DFT results

formula, space group, case, theory, remark, atomic volume [Å³ per atom]
CoCu3Al6, P3m1, -1% uniaxial strain along [1-100], r²SCAN, -, 14.1
N, Immm, at 3 GPa, rev-vdW-DF2, doubtful: two programs disagree under rev-vdW-DF2, 15.3